DFT results

BaCaPt [P4/nmm] by r2SCAN => B_0 36 GPa
V₂Pd₃ [I4/mmm] by r2SCAN => unscreened free-carrier plasma energy ħω_p 3.68 eV, lowest plasmon energy ħω_pl 9.87 eV, plasmonic FOM (−Re ε/Im ε) at 633 nm 0.19, solar absorptivity of the opaque material 35 %, daylight transmittance of a 10 nm film 20 %, average interband ε₂ between 800 and 2500 nm 55
Fr₂LiTlF₆ [Fm3̄m] by r²SCAN shifted to the HSE06 gap => long-wavelength index of refraction 1.63, optical permittivity ε_opt 2.65, refractive index n (λ = 589 nm) 1.65, ν_d 53, direct optical absorption onset E_onset at 1 μm⁻¹ 5.29 eV, theoretical blueshift of the absorption onset from the bandgap 0.13 eV
Ag₂PO₄ [I4/mmm] by r2SCAN => V/N 17.1 Å3/atom
ScNiIr₂ [P4/mmm] by r2SCAN => interband part of Im ε(ω) at a photon energy of 3 eV 17, interband part of Im ε(ω) at a photon energy of 5 eV 10
Zr₅RhSb₃ [P6₃/mcm] by r2SCAN => 4d-projected electron count per Zr site in the occupied bands 3.2, Zr 4d-band center vs. E_F (occupied states) -2.16 eV, 4d-projected electron count per Rh site in the occupied bands 8.3, Rh 4d-band center vs. E_F (occupied states) -2.82 eV, 5s-projected electron count per Sb site in the occupied bands 1.5, Sb 5s-band center vs. E_F (occupied states) -10.29 eV
Mg₃Sn₂ [R3̄c] by r2SCAN => plasma frequency ω_p 2.61 eV, r.m.s. Fermi speed 6.45 ×10⁵ m/s, ρ·λ 53.8 ×10⁻¹⁶ Ω m², min. plasma freq. 1.68 eV, maximum Drude plasma frequency 3.85 eV, product of bulk resistivity and mean free path (ρ_0λ) along the optimal axis 31.5 ×10⁻¹⁶ Ω m²
CsK₂BAs₂ [C2/c] by HSE06 => theoretical band gap 2.08 eV
CsAg₃F₆ [P1] by r2SCAN => hole effective mass at 20° from [101̄] 1.4 m_e, effective hole mass at 20 degrees from the direction perpendicular to the a–c plane 2.1 m_e
Hf2FeAs2 [P63/mmc] by r2SCAN => D(E_F) with spin-orbit interaction 0.49 per eV per atom
Mg₂CuAg₅ [Pbam] by r2SCAN => plasma frequency ω_p 8.19 eV, r.m.s. Fermi speed 12.4 ×10⁵ m/s, ρ·λ 9.38 ×10⁻¹⁶ Ω m², min. plasma freq. 8.12 eV, maximum Drude plasma frequency 8.29 eV, product of bulk resistivity and mean free path (ρ_0λ) along the optimal axis 9.16 ×10⁻¹⁶ Ω m²
La3Ni8Cu [R3m] by r2SCAN => average interband ε₂ between 800 and 2500 nm 48
LaNiSi₂ [Cmmm] by r2SCAN => unscreened free-carrier plasma energy ħω_p 3.89 eV, unscreened plasma energy (minimum over polarisation directions) 2.41 eV, lowest plasmon energy ħω_pl 15.01 eV, solar absorptivity of the opaque material 46 %, daylight transmittance of a 10 nm film 26 %, spectral width of the indefinite-permittivity range 0.00 eV
Ag₆PtF₁₂ [R3̄] by r2SCAN => zz component of the Ag electric-field-gradient tensor in its principal axis system 2.31 ×10²¹ V/m², quadrupole asymmetry parameter for silver 0.12
PdSnF6 [R-3] by r2SCAN => pressure coefficient of the band gap dE_g/dP 27.4 meV/GPa, theoretical band gap volume deformation potential -0.66 eV, theoretical logarithmic volume derivative of the minimum direct bandgap -0.77 eV, fractional change in magnetic moment per fractional change in volume -0.05, bulk modulus −V(∂P/∂V) 24.2 GPa
PtRhO₂ [R3̄m] by r2SCAN (remark: metallic, and in good metals electrons carry most of the heat) => B/G 3.19, longitudinal sound velocity 5.27 km/s, shear wave velocity 2.48 km/s, mean sound speed 2.79 km/s, Debye temperature 364 K, minimum phonon thermal conductivity 1.1 W/m-K